r2SCAN+rVV10 predicts that K₄IrGaSn₉ [I4mm, tetragonal] has a magnetic moment of 0.0 μ_B/atom.
HSEsol predicts that Mg₁₃InTe₇Se₇ [P1, triclinic] has a magnetic moment of 0.0 μ_B/atom.
r2SCAN+rVV10 gives Cu₂CdSnPo₄ [I4̄2m, tetragonal] a magnetic moment of 0.0 μ_B/atom.
DFT-r2SCAN gives Hf2TiAu2C2 [R-3m] a magnetic moment of 0.0 μ_B/atom.
DFT-r2SCAN gives Sc₃Zr₂Ni₅Sn₅ [Imm2, orthorhombic] a magnetic moment of 0.0 μ_B/atom.
DFT-r2SCAN predicts that Hf₃PbB [Pm3̄m, cubic] has a magnetic moment of 0.0 μ_B/atom.
DFT-r2SCAN gives Ca₅Pd₂Ga [I4/mcm, tetragonal] a magnetic moment of 0.0 μ_B/atom.
r2SCAN+U gives RaNi4O8 [R-3m] a magnetic moment of 0.0 μ_B/atom.